Calculated properties

## Sr4Mg3Al [P4/mmm]
DFT-LDA results
density of states within about 0.4 eV of the Fermi level: 0.801 states/eV per atom

## gamma-TiCu [P4/nmm], Ta substituting for Ti, 1 in 16
DFT-LDA results
remark: doubtful: it includes the strain energy of another functional's geometry
substitution energy: 0.33 eV

## In2AlAs3 [Imm2]
HSE06@PBE results
theoretical smallest direct gap: 0.999 eV

## VAu4 [Fmmm], H_i^{0} defect, 30-atom cell, V-rich
MACE-MPA-0 (machine-learned potential) results
formation energy: 0.73 eV